Computed values

- yttrium iridium oxide (YIrO<sub>4</sub>) (space group P2<sub>1</sub>/c): DFT-r2SCAN m<sub>net</sub> per magnetic atom (spins free to rotate) 0.00 μB
- Sb<sub>4</sub>Te<sub>2</sub>S (space group R-3m): r2SCAN+rVV10 bulk modulus 31 GPa
- strontium titanium niobium nitride (SrTiNb<sub>2</sub>N<sub>5</sub>) (space group Immm): DFT-r2SCAN net magnetization 0.00 μB/atom
- cesium rubidium telluride (CsRb<sub>5</sub>Te<sub>3</sub>) (space group Pnma): HSEsol calculated smallest direct band-gap energy E<sub>g</sub>,dir 2.41 eV, calculated E<sub>gap</sub> with SO coupling 2.22 eV, ρ<sub>calc</sub> 3.59 g cm⁻³, decomposition energy (negative if stable) 36 meV atom⁻¹
- praseodymium trihydride (space group C2/m), (100) surface plane: DFT-PBEsol (remark: perhaps lowered by a distortion) surface energy σ 0.89 J m-2
- copper cadmium oxide (CuCd<sub>3</sub>O<sub>4</sub>) (space group Pmma): r2SCAN+U E<sub>form</sub> -1.17 eV atom⁻¹
- Sr<sub>5</sub>B<sub>2</sub>C<sub>4</sub> (space group P4/m): r2SCAN+rVV10 E<sub>form</sub> -0.02 eV atom⁻¹
- Cs<sub>4</sub>Ca<sub>10</sub>BrClF<sub>22</sub> (space group Amm2), NM calculation: DFT-r2SCAN E<sub>form</sub> -3.82 eV atom⁻¹
- manganese orthogermanate (space group I-4): r2SCAN+U ρ<sub>calc</sub> 4.10 g cm⁻³ [measured: Mn2GeO4 (high-pressure form, orthorhombic, Pbam): density 5.69 g/cm³ (X-ray density, X-ray diffraction)]
- silver indium selenide (space group P3m1): r2SCAN+rVV10 net magnetization 0.00 μB/atom
- titanium molybdenum carbide (Ti<sub>2</sub>Mo<sub>2</sub>C<sub>3</sub>) (space group C2/m), (001) surface plane: DFT-r2SCAN E<sub>vac</sub> − E<sub>F</sub> 3.75 eV
- strontium carbide-II (space group C2/c): DFT-r2SCAN shear modulus G 16 GPa, Young's modulus (Y) 43 GPa
- Fe<sub>3</sub>Rh<sub>2</sub> intermetallic (space group R-3m): DFT-r2SCAN net magnetization 2.25 μB/atom [measured: Fe0.6Rh0.4 (alloy): saturation moment per atom 2.26 μB (0 K)]
- V2WO7 (space group P63/mmc): r2SCAN+U+rVV10 E<sub>form</sub> -2.15 eV atom⁻¹
- RuO(OH) (space group Pmn21): DFT-r2SCAN bulk modulus 193 GPa
- zinc vanadium nitride (Zn<sub>2</sub>VN<sub>3</sub>) (space group Cmc2<sub>1</sub>): DFT-r2SCAN E<sub>form</sub> -0.59 eV atom⁻¹
- K<sub>2</sub>ReCl<sub>2</sub>F<sub>4</sub> (space group I4/mmm): DFT-r2SCAN E<sub>form</sub> -2.38 eV atom⁻¹
- ZrMnAu<sub>2</sub> intermetallic (space group P4/mmm): DFT-r2SCAN ρ<sub>calc</sub> 12.39 g cm⁻³, decomposition energy (negative if stable) 80 meV atom⁻¹, atomisation energy per atom 4.40 eV atom⁻¹, DOS at the Fermi level 0.45 per eV per atom
- zinc iron aluminum telluride (Zn<sub>3</sub>Fe<sub>2</sub>Al<sub>4</sub>Te<sub>12</sub>) (space group I-42m): r2SCAN+rVV10 E<sub>form</sub> -0.40 eV atom⁻¹
- barium cuprate (space group C2): HSE06+D3 largest site-resolved magnetic moment 0.64 μB, saturation magnetic polarisation J<sub>s</sub> 0.00 T
- BeCN<sub>2</sub> (space group Pnma), (010) surface plane: DFT-r2SCAN ionization potential 5.67 eV
- W9O3N13 (space group Cm): DFT-HSE06 E<sub>form</sub> -0.60 eV atom⁻¹
- Ta6Pt (space group R-3m): DFT-r2SCAN net magnetization 0.00 μB/atom
- AgSn<sub>2</sub>Bi<sub>3</sub> intermetallic (space group P3m1): r2SCAN+rVV10 E<sub>form</sub> 0.06 eV atom⁻¹
- ScSiCN (space group P6<sub>3</sub>mc): DFT-r2SCAN E<sub>form</sub> -1.06 eV atom⁻¹
- molybdenum germanide (Mo<sub>9</sub>Ge) (space group P4/mmm): DFT-r2SCAN ρ<sub>calc</sub> 10.05 g cm⁻³, decomposition energy (negative if stable) 93 meV atom⁻¹, atomisation energy per atom 5.42 eV atom⁻¹, DOS at the Fermi level 0.56 per eV per atom
- hafnium tungsten nitride (Hf<sub>3</sub>WN<sub>6</sub>) (space group Ibca): DFT-r2SCAN ρ<sub>calc</sub> 10.92 g cm⁻³, decomposition energy (negative if stable) 25 meV atom⁻¹, atomisation energy per atom 7.03 eV atom⁻¹
- Zr<sub>8</sub>CoNi<sub>5</sub>Pd<sub>3</sub>Pb<sub>8</sub> (space group R3m): DFT-PBEsol (remark: the magnetic order is undecided) largest site-resolved magnetic moment 1.40 μB, saturation magnetic polarisation J<sub>s</sub> 0.04 T, absolute DOS spin polarization at E<sub>F</sub> 49 %, energy by which FM order is favored over the best competing order 0.0 meV per magnetic atom
- copper hafnium oxide (Cu<sub>2</sub>HfO<sub>3</sub>) (space group P4/nmm): DFT-r2SCAN ρ<sub>calc</sub> 7.37 g cm⁻³, decomposition energy (negative if stable) 283 meV atom⁻¹, atomisation energy per atom 5.65 eV atom⁻¹
- calcium technetium oxide (Ca<sub>2</sub>Tc<sub>3</sub>O<sub>8</sub>) (space group C2/m): DFT-HSE06 volume 12.9 Å³/atom
- indium niobium oxide (InNb<sub>3</sub>O<sub>6</sub>) (space group P2<sub>1</sub>): DFT-r2SCAN net magnetization 0.00 μB/atom
- gold tantalum selenide (AuTaSe) (space group C2/m): r2SCAN+rVV10 ρ<sub>calc</sub> 13.25 g cm⁻³, decomposition energy (negative if stable) 69 meV atom⁻¹, atomisation energy per atom 5.41 eV atom⁻¹, DOS at the Fermi level 0.40 per eV per atom